Calculated properties

## low-density amorphous structure of InGaZnO4 at 5.24 grams per cubic centimetre, O atom (bonded to 2 Ga and 1 Zn; 2.78 Å from the defect) at interstitial H (charge -1; as a hydroxyl; nearest metals Zn at 2.5 Å, In at 2.7 Å, Zn at 2.7 Å, Ga at 3.0 Å and Zn at 3.2 Å)
r²SCAN results
remark: such values missed their lab check; a learned potential made the glass; metals trap two of the electrons, and in HSE06 such forms are almost never as stable as charge +1; includes a lasting rearrangement of the glass
¹⁷O QCC (C_Q): 4.33 MHz
asymmetry η_Q of the quadrupole coupling tensor: 0.60

## HfZrO4 (Pc, monoclinic), strontium at the hafnium position (Sr_Hf), polar orthorhombic phase, Hf and Zr in alternate (001) planes, charge -2, atom: Zr with 7 O at 1.99 to 2.36 Å, 3.7 Å from the defect
PBEsol ΔSCF on r²SCAN geometries results
remark: such values missed their lab check, which had only other elements
Zr 3d XPS chemical shift relative to the defect-free host: -0.48 eV

## BuSH adsorbed on bare θ-TaN(0001), ending in Ta, coverage 1.12 per nm², intact
r²SCAN+rVV10 results
remark: this method missed its lab check; the surface is metastable, as it has a lower form; at best metastable, as a reacted form is lower in r2SCAN+rVV10
ΔE_ads (negative means binding): -2.59 eV

## SiH4 adsorbed on Rh(111) precovered with 6.0 Cl per nm², 1.01 nm² cell
rev-vdW-DF2 results
remark: a pose with a barely broken bond is lower; an adsorbed state may be short-lived; it may split as it lands
nearest surface Rh distance from adsorbate Si: 2.35 Å
nearest surface Rh distance from adsorbate H: 1.61 Å
max. Si-H bond length (adsorbate): 1.88 Å

## a shorted capacitor of polar (Pca21) Hf0.5Zr0.5O2 (001) between W(110) electrodes, 8 cation planes thick, ordered alloy, bcc W strained to fit the film, abrupt single-domain model, polarization counted from cubic fluorite, with 1/2 O removed and 1/2 F added for each outermost cation at its top interface, polarized toward the top interface
r²SCAN+rVV10 results
remark: not checked against measurements
zero-field P_z of the mid-film structure (cubic fluorite reference): 57.6 μC/cm2
electric displacement at the centre of the film: 58.0 μC/cm2
out-of-plane strain at the film center relative to bulk with the same in-plane lattice parameters: -0.3 %
average out-of-plane polar cation–anion displacement in the bulk: 0.29 Å

## amorphous In-Ga oxide (In:Ga = 1:1), O atom (of a hydroxyl; neighbours Ga at 1.92 Å (which has 5 O), In at 2.21 Å (6 O), In at 2.52 Å (6 O); H at 0.969 Å; 0.97 Å from the defect) at interstitial H (charge +1; as a hydroxyl; nearest metals Ga at 2.4 Å, In at 2.6 Å, Ga at 2.9 Å, In at 3.0 Å and In at 3.2 Å), 1 eV broadening, energy scale calibrated to ZnO's measured peak
r²SCAN with half a core hole results
remark: not checked against measurements; a learned potential made the glass
X-ray absorption cross-section σ at O K-edge peak 1 of 3: 1.29 Mb
oxygen K-edge photoabsorption cross section at peak 2 of 3: 1.15 Mb
O K-edge absorption cross section at the 3rd of 3 peaks: 0.52 Mb

## a free-standing (001) film of 10 cation layers cut from rutile (P42/mnm) TiO2, 2×2 cell, with 4 HCl taken up on each face per 84 Å² cell
LDA on r²SCAN+rVV10 geometries results
remark: not checked against measurements; sensitive to the arrangement of H
magnitude of the vacuum-level step across the film: 0.02 eV

## gaseous SiHClI2, name: chlorodiiodosilane
CCSD(T)//ωB97X-D3(BJ) results
remark: not checked against measurements
AIE (cation rearranges): 9.41 eV
adiabatic electron affinity (AEA): 1.26 eV
VDE (anion): 2.51 eV

## AlN, complex of lithium at the aluminum position and a missing nitrogen atom (Li_Al–V_N), in its lowest form at each charge
HSE06 results
remark: not checked against measurements
(0/-1) acceptor level above the valence band: 2.02 eV
pressure coefficient of ε(0/-1) − E_V: -22 meV/GPa
pressure coefficient of the depth of the (0/-1) charge transition level below the conduction band edge: 65 meV/GPa

## free-standing (001) slab of polar orthorhombic (Pca21) HfO2 with 6 cation layers, polar axis c, 1×2 cell, with 3 × (F⁻ added on the positive face and O replaced by F on the negative face) per 52 Å² cell
HSE06 on r²SCAN+rVV10 geometries results
remark: not checked against measurements; it may have no barrier to the lower form; only metastable
ΔE_vac (P+ surface minus P− surface): -0.58 eV

## initially bare wurtzite ZnO(10-10), after replacing 6.0 O per nm² by S, reaction O(surface) + H2S(g) → S(surface) + H2O(g), 1.34 nm² cell
HSE06//r²SCAN+rVV10 results
remark: not checked against measurements
mean ΔE_rxn from zero up to this coverage: -0.97 eV
coverage-averaged reaction energy, 4.5 nm⁻² → this coverage: -0.68 eV

## Si–H bond cleavage by H2O in the Si(GeH3)(SiH3)(OH)–H cluster model of SiGe in aqueous solution, 3 further explicit waters, in pure water, direct path with no adduct
PBE0-D3(BJ)/SMD//B3LYP-D4 results
remark: this method missed its lab check
Gibbs energy change ΔG for forming the prereaction complex from the separated reactants at 25 °C: 9.6 kJ mol⁻¹
transition-state Gibbs energy with respect to the separated reactants at 25 °C (Si-O bond forming, Si-H bond breaking, 3 hydrogen transfers): 97.7 kJ mol⁻¹
ΔG(separated reactants → product complex) at 25 °C: -55.3 kJ mol⁻¹